DFT results

At the r2SCAN meta-GGA level, the barium neodymium indium oxide BaNdInO4 in P2_1/c, monoclinic (remark: 4f moments left out) shows a magnetization M of 0.00 μB/atom.
According to r2SCAN+rVV10, the point defect V_Cu^× in copper tantalum telluride (Cu3TaTe4) in P-43m, cubic has a change in total cell magnetization due to one vacancy of 0.00 Bohr magnetons.